HSE06 predicts that V_La in A-lanthana (charge 0, spin 1/2, about C1 symmetry, nucleus: O with 4 La at 2.37 to 2.49 Å, 3.76 Å from the atom with the most spin) (remark: a lower, rearranged state exists; the state is in doubt) has an isotropic ¹⁷O hyperfine coupling a of -2.41 MHz, an axial ¹⁷O hyperfine coupling b (A∥ = a + 2b) of -2.41 MHz, a quadrupole coupling eQVzz/h of ¹⁷O of -0.86 MHz, a field-gradient asymmetry η of 0.10, a net spin on the atom (in its Voronoi cell) of 0.013 electrons and a net p spin on the atom (in its PAW sphere) of 0.012 electrons.